DFT results

Formula; Case; Functional; Remark; 0 K thermochemical threshold energy [eV]
the gas-phase dissociative electron attachment e⁻ + TeCl4 → TeCl3 + Cl⁻; -; r2SCAN-D4//ωB97X-D3(BJ); not checked against measurements; -1.09
gas-phase DEA pathway from GaH₂(OH) to the fragment anion OH⁻ and its neutral counterpart GaH₂; -; CCSD(T)//ωB97X-D3(BJ); not checked against measurements; 2.89
gas-phase reaction e + (CF₃)₂CHOH → CF₃⁺ + CF₃CHOH + 2e; parent molecule: hexafluoroisopropanol; PBE0-D3(BJ)//ωB97X-D3(BJ); -; 12.65
gas-phase dissociative electron attachment e⁻ + EtCOOH → CH3CHC(O)OH + H⁻; parent molecule: propionic acid; CCSD(T)//ωB97X-D3(BJ); not checked against measurements; 3.26